## Zn2HfBa [No. 123], uniaxial strain ε = +2% along [110]
PBEsol results
volume: 22.9 Å³/atom

## RuRe [No. 221]
LAK results
density of states within about 0.2 eV of the Fermi level: 1.135 states/eV per atom
spin polarisation near the Fermi level: 31.57 %
largest spin moment on one atom: 1.227 μB

## Pt2Pd3Ge2Sn3 [No. 156], at 2 GPa
optB88-vdW results
density of states within about 0.2 eV of the Fermi level: 0.452 states/eV per atom

## wurtzite magnesia [No. 186], (0001) plane strained biaxially by +1.5%
PBE results
calculated band gap: 3.24 eV
measured: unstrained MgO (NaCl type, Fm-3m): band gap = 8.0 eV

## W3VSi8 [No. 71]
PBE results
volume: 13.5 Å³/atom

## bütschliite CaK2C2O6, uniaxial strain ε = +1.5% along [1-100]
HSE06@PBE results
calculated smallest direct gap: 6.421 eV

## Pb3Ga5 [C222]
LDA results
volume: 22.3 Å³/atom

## FeTeO4 [No. 65]
PBEsol results
remark: not the ground state
volume: 11.5 Å³/atom